* hydroxylated m-HfO2(-111) termination (per nm²: 2.3 terminal OH, 2.3 μ-OH, 2.3 H2O), surface Hf atom (bonded to 8 O; 2.1 Å below the adsorbate-free surface's top heavy atom) beside reacted F2 (split into 2 × F (on Hf)), coverage 0.76 per nm²: r2SCAN ΔSCF on r2SCAN+rVV10 geometries (remark: its lab check passed, but had no case like this; its calibration, in a metal, may not carry over; other products may be lower; less sure for a transition metal in a compound) core-level Hf 4f7/2 binding energy (from the vacuum level of the adsorbate-free surface, calibrated to one measured line) 21.03 eV
* gas-phase RuHF4···BH3 adduct formed prior to ligand exchange to RuH2F3 and BH2F, quartet: PW6B95-D3(BJ)//ωB97X-D3(BJ) (remark: not checked against measurements) enthalpy at 298 K relative to the separated reactants -49.5 kJ/mol
* AlN (aluminum nitride), C_N-Ti_Al complex, charge 0, C3v symmetry: HSE06 at r2SCAN's lattice bond length C-Ti (at the defect) 1.893 Å
* transition state for the gas-phase protolysis reaction RhF6 + HCOOH → Rh(HCOO)F5 + HF, quartet path, step 2 of 3: ωB97X-D3(BJ) Rh-F distance (bond that the reaction breaks) 1.91 Å, Rh-F Mayer bond order (bond that the reaction breaks) 0.62, H-O distance (bond that the reaction breaks) 1.00 Å, H-O Mayer bond order (bond that the reaction breaks) 0.88, Rh-O distance (bond that the reaction forms) 2.56 Å, Rh-O Mayer bond order (bond that the reaction forms) 0.16
* 6-layer stack of BN in Ab Bc Ab Bc Ca Ab stacking, sites lettered from the bottom, anions in capitals: LDA (remark: not checked against measurements) spacing between the facing atomic planes of layers 1 and 2 (from the bottom) 3.227 Å, spacing between the facing atomic planes of layers 2 and 3 (from the bottom) 3.228 Å, spacing between the facing atomic planes of layers 3 and 4 (from the bottom) 3.229 Å, spacing between the facing atomic planes of layers 4 and 5 (from the bottom) 3.233 Å, spacing between the facing atomic planes of layers 5 and 6 (from the bottom) 3.228 Å
* rutile stannic oxide, point defect Ca_Sn, in its lowest form at each charge: HSE06 (remark: not checked against measurements) change in formation energy at a hydrostatic volume change of -1.5% (charge -2, Fermi level at the valence band top) 245 meV, change in formation energy at a hydrostatic volume change of +1.5% (charge -2, Fermi level at the valence band top) -242 meV, change in formation energy at -2% biaxial strain in the (001) plane (charge -2, Fermi level at the valence band top) 400 meV, change in formation energy at +2% biaxial strain in the (001) plane (charge -2, Fermi level at the valence band top) -354 meV, change in formation energy at -1% strain under uniaxial stress along [100] (charge -2, Fermi level at the valence band top) 44 meV, change in formation energy at +1% strain under uniaxial stress along [100] (charge -2, Fermi level at the valence band top) -38 meV
* a-InGaO (In:Ga = 1:2), O atom (of a hydroxyl; neighbours Ga at 1.95 Å (which has 5 O), Ga at 2.06 Å (5 O), In at 2.39 Å (6 O); H at 0.973 Å; 0.97 Å from the defect) at interstitial H (charge +1; as a hydroxyl; nearest metals Ga at 2.3 Å, Ga at 2.4 Å, In at 2.8 Å, Ga at 3.0 Å and Ga at 3.0 Å), 1 eV broadening, energy scale calibrated to ZnO's measured peak: r2SCAN with a full core hole (remark: not checked against measurements; a learned potential made the glass) peak cross-section of the O K-edge absorption (1st of 2 peaks) 1.57 Mb, peak cross-section of the O K-edge absorption (2nd of 2 peaks) 0.77 Mb
* ZnTe (zinc telluride), point defect Ni_Zn, net spin 2 μB at charge 0 and 1 μB at charge -1: r2SCAN mass-weighted displacement ΔQ between the charge states (0/-1) 2.80 amu^½ Å, largest displacement of an atom between the charge states (0/-1) 0.12 Å
* amorphous oxide with a metal composition of In:Ga:Zn = 3:2:1, In atom (bonded to 6 O; 3.94 Å from the defect) at an O vacancy holding one H (charge -1; as H on metal; the missing O was bonded to 2 In and 1 Ga; nearest metals Ga at 1.7 Å, In at 1.8 Å, In at 2.2 Å, Ga at 3.1 Å and Ga at 3.4 Å): HSE06 on r2SCAN geometries (remark: such values missed their lab check, which had only other elements; a learned potential made the glass; it may ionize in a larger cell; metals trap two of the electrons, and in HSE06 such forms are almost never as stable as charge +1) quadrupole coupling C_Q of ¹¹⁵In 151 MHz
* clean p(2×2)-reconstructed Si0.5Ge0.5(100) surface with asymmetric dimers, surface Si atom (bonded to 2 Si and Ge, and to O of the adsorbate; 0.7 Å below the adsorbate-free surface's top heavy atom) beside intact adsorbed EtOH, coverage 0.82 per nm²: r2SCAN on r2SCAN+rVV10 geometries (remark: one random arrangement of the alloy) Bader charge of Si (ground state) 0.26 e, Bader charge of Si (with the core hole, counting its charge) -0.43 e
* amorphous ZrF4 model, reaction Zr(CH3)3* + F* + CH4(g) → Zr(CH3)4* + HF(g) at a top Zr atom (originally bonded to 6 F), 1.39 nm² cell: RPBE//r2SCAN+rVV10 (remark: not checked against measurements; one site of one small amorphous model) reaction energy of the ligand's uptake 3.06 eV
* polar Pca2₁ ZrO2 with cation-site Y and anion-site Cl fractions of 6.25% and 3.12% respectively, stress-free, one quasi-random Zr30Y2O62Cl2 cell, uniform polarization reversal through the tetragonal structure: LDA (remark: not checked against measurements) switching barrier 57.8 meV per formula unit, energy of the reversed state relative to the start, with the dopants left in place 4.8 meV per formula unit, spontaneous polarization (half the charge switched along c) 54.4 μC/cm²
* Co2Si (dicobalt silicide) (#62), site-exchange disorder, long-range order parameter 0.74, where 1 is ordered and 0 random, begun with parallel moments, atoms at rest, averaged over directions, two spin channels in parallel: PBEsol + Kubo-Greenwood (remark: not checked against measurements; may be somewhat high, as the method gives the perfect crystal a resistivity too; spin mixing could raise it; the host has few or slow carriers, so it may be off severalfold; any ferromagnetism of this host is weak, and may not be real) residual resistivity 160 μΩ cm
* wurtzite Al0.67Sc0.33N with Zn on 8.33% of the cation sites and Si on 8.33% of the cation sites, stress-free, one quasi-random Al24Sc16Si4Zn4N48 cell, uniform polarization reversal through the layered hexagonal structure: PBEsol (remark: not checked against measurements) switching barrier 82.5 meV per formula unit, energy of the reversed state relative to the start, with the dopants left in place 3.5 meV per formula unit, spontaneous polarization (half the charge switched along c) 111.2 μC/cm²
* *CHCHCCCHCHCC → *CCHCCCHCHCC + *H over Rh(100): optB88-vdW//rev-vdW-DF2 (remark: not checked against measurements) reaction energy (each species adsorbed separately) 0.21 eV
* bare GaN(10-10), surface Ga atom (bonded to 3 N, and to Cl of the adsorbate; level with the adsorbate-free surface's top heavy atom; one of 2 alike) beside intact adsorbed TiCl4, coverage 1.01 per nm²: HSE06 ΔSCF on r2SCAN+rVV10 geometries (remark: its lab check passed, but had no case like this; partly dissociated, with a bond stretched by over 18%) core-level Ga 2p3/2 binding-energy shift (relative to the substrate's own line) 0.37 eV